First-principles data

An O atom (neighbours In at 2.14 Å (which has 5 O), In at 2.16 Å (5 O), In at 2.18 Å (5 O), Zn at 2.29 Å (4 O)) in InGaZnO4 in a low-density amorphous state at 4.75 g/cm³ (defect-free, quenched sample 3, rearranged to a lower form, 1 eV broadening, energy scale calibrated to ZnO's measured peak) was studied in LAK with a full core hole on r²SCAN geometries (remark: such values missed their lab check; a learned potential made the glass), where its rising-edge energy at 0.25 Mb in the O K-edge absorption spectrum equals 531.53 eV, its intensity-weighted mean energy of the O K-edge absorption (528–548 eV) equals 537.87 eV, its energy position of peak 1 of 3 in the O K-edge X-ray absorption near-edge structure equals 534.1 eV, its absorption peak position E_peak at the O K edge (peak 2 of 3) equals 538.6 eV and its O K-edge photoabsorption peak location (no. 3 of 3) equals 541.7 eV.